## clean Cu(111), HfCl4 adsorbed on a full inhibitor layer of HCOOH (bound by HCOOH → CHO2* + ½ H2; 6.7 per nm²), less one molecule per cell,, cell footprint 1.48 nm²
r²SCAN+rVV10 results
nearest-neighbour distance from the molecule's Cl to surface Cu: 2.37 angstrom
shortest distance from the molecule's Hf to an inhibitor's O: 2.12 angstrom
elevation of the precursor's Hf above the highest non-hydrogen atom of the undisturbed layer: 1.3 angstrom
Q_Bader(adsorbate): 0.01 e